Computed values

| crystal | space group | system | theory | result |
|---|---|---|---|---|
| trigonal Zr3S4Te2 | P3m1, no. 156 | -3% biaxial strain in the (0001) plane | r2SCAN+D3(BJ) | density of states within about 0.2 eV of the Fermi level 0.258 states/eV per atom; energy relative to the unstrained cell 20.53 meV/atom; mean in-plane stress, positive in tension -4.246 GPa |
| tetragonal NbCu | P4/mmm, no. 123 | on the lattice of NbPt | PBEsol | density of states within about 0.2 eV of the Fermi level 0.953 states/eV per atom; mean Fermi velocity 4.868 10⁵ m/s; Drude plasma energy (mean over directions) 7.132 eV; Drude plasma energy (in the basal plane) 7.891 eV; Drude plasma energy (along c) 5.296 eV; resistivity times mean free path, ρλ (mean over directions) 5.932 10⁻¹⁶ Ω m² |
| α-Zr | P6_3/mmc, no. 194 | - | sX-LDA | density of states within about 0.2 eV of the Fermi level 0.811 states/eV per atom; mean Fermi velocity 3.857 10⁵ m/s |
| TiTaMnNi | F-43m | +1% biaxial strain in the (001) plane, other dimensions held | r2SCAN | density of states within about 0.2 eV of the Fermi level 1.113 states/eV per atom; mean Fermi velocity 2.756 10⁵ m/s; energy relative to the unstrained cell 3.935 meV/atom; mean in-plane stress, positive in tension 4.446 GPa |